With DFT (PBEsol), we obtain for a neutral Sb vacancy in Zr4Sb2AsP (space group P-3m1) (32-atom cell) an average DOS within approximately ±0.4 eV of the Fermi level of 0.399 states/eV per atom.
Calculations on a tellurium substitutional on selenium (Te_{Se}) in NaCl-type ScSe (1 of 16 replaced) with PET-MAD-S 1.6 (machine-learned potential) yield a substitution energy E_sub of 1.27 eV.
With DFT (PBEsol), we obtain for a (100)-oriented surface of Sr2GdO4 (space group Pbam, No. 55) (thickness t = 15.3 Å) an average DOS within approximately ±0.2 eV of the Fermi level of 0.575 states/eV per atom, a spin polarisation in the vicinity of the Fermi level of 99.96 % and a highest spin moment of any atom of 6.642 Bohr magnetons.
With r2SCAN meta-GGA, we obtain for a bismuth substitutional on copper (Bi_{Cu}) in CuBC4N4 (space group P-43m, No. 215) (1 of 4 replaced) an avg. dopant–NN distance (4 neighbors) of 2.447 Å and a per-atom volume change ΔV/V0 of 3.124 %.
Calculations on a (110)-oriented surface of Pt4Pd5Zn (space group Pmmm, No. 47) (thickness t = 9.0 Å) with DFT (PBEsol) yield an average DOS within approximately ±0.2 eV of the Fermi level of 1.565 states/eV per atom.
Calculations on a hafnium substitutional on niobium (Hf_{Nb}) (site 3 of 4) in Ta2Nb4As3P3 (space group P1, No. 1) (1 of 16 replaced) with r2SCAN meta-GGA yield a unit-cell edge length a of 3.392 Å, a cell parameter along the b axis of 3.396 Å, a unit-cell edge length c of 17.63 Å, an avg. dopant–NN distance (6 neighbors) of 2.638 Å and a per-atom volume change ΔV/V0 of 0.472 %.
With optB86b-vdW, we obtain for a (110)-oriented surface of AgAl3 (space group P4/nmm, No. 129) (thickness t = 8.1 Å) an average DOS within approximately ±0.2 eV of the Fermi level of 0.455 states/eV per atom.
Calculations on the (11-20) surface of MgLa2SnO6 (space group R-3) (11.4 Å film) with r2SCAN meta-GGA yield an ionisation energy of 6.21 eV.
Calculations on neutral antisite calcium on the copper sublattice (Ca_{Cu}) (5-fold site) in CaCu2P2 (space group P4/nmm, No. 129) (30 atoms per supercell, pure elements as reference) with SCAN (remark: doubtful: it includes the strain energy of another functional's geometry) yield a formation energy of 0.83 eV.
Calculations on the (010) surface of FePd2Ni6 (space group C2/m) (5.3 Å film) with HSE03 yield an average DOS within approximately ±0.2 eV of the Fermi level of 0.293 states/eV per atom, a spin polarisation in the vicinity of the Fermi level of -10.38 % and a highest spin moment of any atom of 3.466 Bohr magnetons.
With PET-MAD-S 1.6 (machine-learned potential), we obtain for Rb2CdF4 (space group I4/mmm, No. 139) a ΔHf of -2.79 eV atom⁻¹.
With PET-OMat-S (machine-learned potential), we obtain for a sheet of WReS4 a ΔHf of -0.61 eV atom⁻¹.
Calculations on OsOF3 (space group Cmcm, No. 63) with DFT-LDA (remark: doubtful) yield an average DOS within approximately ±0.2 eV of the Fermi level of 0.144 states/eV per atom.
With r2SCAN meta-GGA, we obtain for the (010) surface of Sc4NS (space group C2/m) (6.7 Å film) a surface energy per unit area of 1.54 J/m².
With r2SCAN meta-GGA, we obtain for a manganese substitutional on cobalt (Mn_{Co}) in Co2Al3 (space group I4/mmm, No. 139) (1 of 10 replaced) an average DOS within approximately ±0.4 eV of the Fermi level of 0.247 states/eV per atom, a spin polarisation in the vicinity of the Fermi level of 35.51 %, a total magnetization of the cell of 9.415 Bohr magnetons and a highest spin moment of any atom of 3.252 Bohr magnetons.
Calculations on a (110)-oriented surface of MgLaZnIn (space group F-43m, No. 216) (thickness t = 10.2 Å) with r2SCAN+SOC yield a work function of 3.75 eV.
With HSE06 hybrid DFT, we obtain for Sr2YAgSe4 (space group P2/m) a Voigt–Reuss–Hill shear modulus of 25.17 GPa, a VRH Young's modulus of 65.04 GPa, a polycrystalline Poisson's ratio ν (Hill average) of 0.292, a vL (polycrystal) of 4.046 km s⁻¹, a vt (polycrystal) of 2.194 km s⁻¹ and a ΘD (elastic) of 242.0 K.
Calculations on ordered Ta0.25Nb0.75Mo (space group P2/m, No. 10) with r2SCAN meta-GGA yield a unit-cell edge length a of 2.812 Å, a cell parameter along the b axis of 8.961 Å, a unit-cell edge length c of 5.358 Å, a mass per unit volume of 10.51 g/cc, an average nearest-neighbor distance of 2.756 Å and a ∠(a, c) of the conventional cell of 99.11 degrees.
Calculations on a (10-11)-oriented surface of Li2CeN2 (space group P-3m1, No. 164) (thickness t = 8.0 Å) with DFT (PBEsol) yield an ionisation energy of 3.21 eV.
Calculations on a (010)-oriented surface of Nb3AsP2 (space group Fdd2, No. 43) (thickness t = 3.6 Å) with HSE06 hybrid DFT yield a work function of 4.15 eV.
Calculations on an iridium substitutional on cobalt (Ir_{Co}) in Co2HfSi2 (space group I4/mmm, No. 139) (1 of 10 replaced) with DFT (PBEsol) yield a substitution energy E_sub of -0.05 eV.
Calculations on Mg3Y3Au2Al (space group P-62m) with DFT (PBEsol) yield an average DOS within approximately ±0.4 eV of the Fermi level of 0.646 states/eV per atom.
With HSE06 hybrid DFT, we obtain for a neutral nickel monovacancy (V_{Ni}) in NiGaSn (space group F-43m, No. 216) (24-atom host supercell) an average DOS within approximately ±0.4 eV of the Fermi level of 0.291 states/eV per atom.
With PET-OMat-S (machine-learned potential), we obtain for ZrNiSi (space group P4/nmm, No. 129) a Voigt–Reuss–Hill shear modulus of 83.12 GPa, a VRH Young's modulus of 211.0 GPa, a stiffness matrix element C11 of 225.0 GPa, a stiffness matrix element C12 of 97.37 GPa, a stiffness matrix element C13 of 120.2 GPa and a stiffness matrix element C33 of 254.1 GPa.